| Compound | Symmetry | System | measured | Theory | Result |
|---|---|---|---|---|---|
| Li<sub>2</sub>GeSe<sub>3</sub> | #36 | - | - | r2SCAN+rVV10 | hole mass in the lightest direction 0.31 mₑ; hole mass in the heaviest direction 3.03 mₑ; distance from the holes' edge to the other spin's 0.00 eV; holes' distance to the next band at their edge 0.24 eV |
| TiFeCoSi | #166 | - | - | DFT (r2SCAN) | density 6.86 g/cm³; energy above competing phases 35 meV/atom; cohesive energy 5.26 eV/atom; states at Fermi level 0.23 per eV per atom |
| RbSb | P21/c | - | RbSb (phase not stated): band gap 0.88 eV | hybrid DFT (HSE06) | computed band gap 1.19 eV |
| Ni9Si2As | P-3m1 | - | - | DFT (r2SCAN) | shear modulus 109 GPa; Young's modulus 282 GPa |
| Ba2PbWO6 | C2/m | - | - | HSEsol | computed band gap 2.80 eV |
| Sr13Nb4O23 | C2 | - | - | DFT (r2SCAN) | bulk modulus 93 GPa |
| Zn<sub>23</sub>In<sub>2</sub>O<sub>26</sub> | #38 | - | - | DFT (r2SCAN) | volume 11.7 Å³/atom |
| NaPd<sub>5</sub> | #191 | (11-20) slab | - | DFT (r2SCAN) | surface energy 1.28 J/m2 |